Calculated properties

Crystal; Symmetry; Theory; Result
monoclinic Pd4AsSe7; P21; DFT-r2SCAN; bulk modulus 53 GPa
orthorhombic calcium lanthanum germanide CaLaGe3; Fmmm; DFT-r2SCAN; formation energy -0.8 eV/atom